DFT results

crystal	system	functional	remark	Bader charge of N (ground state) [e]	Bader charge of N (with the core hole, counting its charge) [e]	adsorbate's gain of Bader electrons with the core hole (which overstates the charge transfer)
bare GaN(10-10)	N atom (in C2H6N; bonded to 2 C, and to Ga of the surface) of reacted SiH(NMe2)3 (split into C4H13N2Si (on Ga and N) and C2H6N (on Ga)), coverage 1.01 per nm²	r²SCAN on r²SCAN+rVV10 geometries	other products may be lower	-1.27	-1.19	0.28
aminated monoclinic HfO2(001), with 3.8 bridging NH2 and 3.8 bridging OH per nm²	N atom (bonded to 3 H, and to Hf of the surface; donating an H bond to O) of intact adsorbed NH3, coverage 0.95 per nm²	r²SCAN on r²SCAN+rVV10 geometries	the surface is metastable, as it has a lower form	-1.29	-1.32	0.18